First-principles data

r²SCAN with HSE06 band edges predicts that a Na<sub>i</sub> center in beta-molybdenum disilicide in #180 (with the pure elements as reservoirs) (remark: an unsure finite-size correction; a lower state may be missing; not checked against measurements) has a formation energy with the Fermi level at midgap of 8.28 eV and a favoured charge state with the Fermi energy at the middle of the band gap of 0.00 e.